Simulation summary

amorphous 4:1:1 indium-gallium-zinc oxide, Ga atom (bonded to 5 O; 2.77 Å from the defect) at interstitial H (charge -1; as a hydroxyl; nearest metals Ga at 2.5 Å, In at 2.6 Å, In at 2.7 Å, Ga at 2.8 Å and In at 3.1 Å)
functional: r2SCAN
remark: such values missed their lab check; a learned potential made the glass; metals trap two of the electrons, and in HSE06 such forms are almost never as stable as charge +1; includes a lasting rearrangement of the glass
⁷¹Ga quadrupolar coupling constant C_Q: 27.0 MHz
EFG asymmetry parameter η: 0.23